Q: What does HSE06-D3(BJ)//r2SCAN+rVV10 give for the reaction InCH3(g) → InCH3* (adsorption of a growth species) on clean (10-10) surface of InN (1.61 nm² slab cell) (remark: not checked against measurements)?
A: The adsorption energy E_ads (negative if bound) is -2.67 eV.

Task: estimate the RPBE-D3(0) on r2SCAN+rVV10 geometries result for one Cl2 molecule on free-standing monolayer h-BN with a 16-atom hole (four rings, fused as in pyrene) whose 10 rim atoms each carry one H (the relaxed defect's two sides differ, and one is called the upper) (remark: r2SCAN+rVV10 missed its lab check on the few such cases measured; the molecule can also react with the sheet).
Answer: adsorption energy (in its physisorption well on the way in from above, negative if bound) -0.292 eV